Computed values

Crystal & Case & Theory & Remark & Scatter (1σ) of the core-level Ga 2p binding-energy shift (over 6 sites where that is Ga) [eV] \\
\hline
InGaZnO$_4$ quenched into the amorphous state at 3 K ps⁻¹ & metal atom (of those within 4 Å) whose 1s level changes most at an O vacancy (charge +2) & HSE06 ΔSCF on r²SCAN geometries & not checked against measurements; a learned potential made the glass; some sites aren't minima in HSE06; some sites include a lasting rearrangement of the glass & 0.58 \\